Calculated properties

Q: What does r2SCAN ΔSCF give for the (Ga(Al) + O(i)) complex in corundum (aluminium oxide) (charge 0, atom: Al with 7 O at 1.84 to 2.28 Å, 1.8 Å from the defect) (remark: such values missed their lab check, which had only other elements)?
A: The core-level Al 2p binding-energy shift (relative to the perfect crystal) is 0.17 eV, the initial-state part of the Al 2p shift (relative to the perfect crystal) is 0.18 eV and the final-state (screening) part of the Al 2p shift (relative to the perfect crystal) is -0.01 eV.

Task: estimate the r2SCAN ΔSCF on HSE06 geometries result for an Al atom (bonded to 5 O at 1.73 to 1.91 Å; 4.3 Å into the amorphous Al2O3 from the interface) in a stack of amorphous Al2O3 on amorphous SiO2 (remark: atoms' shifts narrowly missed their lab check; one small model of the interface; the frozen core made Al's shifts 12% off in test molecules).
Answer: core-level Al 2p binding-energy shift (relative to the mean line inside the amorphous Al2O3) -0.31 eV

Q: What does PBEsol ΔSCF on r2SCAN geometries give for Ge on Al's site next to interstitial N in wurtzite AlN (P63mc) (charge 0, atom: Al with 5 N at 1.91 to 2.03 Å, 2.0 Å from the defect) (remark: such values missed their lab check, which had only other elements)?
A: The core-level Al 2p binding-energy shift (relative to the perfect crystal) is 0.09 eV.

Task: estimate the HSE06 ΔSCF result for an Al atom (bonded to 4 O at 1.77 to 1.89 Å; 1.5 Å into the amorphous Al2O3 from the interface at the C face (000-1) of 4H-SiC) in a stack of Al2O3 layer on the 4H-SiC(0001) surface (remark: atoms' shifts narrowly missed their lab check; one small model of the interface; the frozen core made Al's shifts 12% off in test molecules).
Answer: core-level Al 2p binding-energy shift (relative to the mean line inside the amorphous Al2O3) 1.04 eV

Q: What does r2SCAN ΔSCF on HSE06 geometries give for an Al atom (bonded to 6 O at 1.86 to 1.98 Å; 1.7 Å into the amorphous Al2O3 from the interface at the Ga face (0001) of Al0.25Ga0.75N) in a stack of Al2O3 on (0001) Al0.25Ga0.75N (remark: atoms' shifts narrowly missed their lab check; one small model of the interface; the glass has partly ordered; the frozen core made Al's shifts 12% off in test molecules; includes this model's interface dipole)?
A: The core-level Al 2p binding-energy shift (relative to the mean line inside the Al0.25Ga0.75N) is 0.82 eV.

Task: estimate the LAK ΔSCF on r2SCAN geometries result for an Al atom (bonded to 5 O at 1.73 to 2.16 Å; 3.9 Å into the amorphous Al2O3 from the electrode's outer plane) in a stack of amorphous Al2O3 sandwiched between TiN(001) electrodes with 5.2 additional O atoms/nm² (remark: atoms' shifts narrowly missed their lab check; one small model of the interface; the stack has a lower, rebuilt form; the shift's zero is unsure by a few tenths of an eV; the frozen core made Al's shifts 12% off in test molecules).
Answer: core-level Al 2p binding-energy shift (relative to the mean line 3 to 5.5 Å from the metal in the amorphous Al2O3) 0.24 eV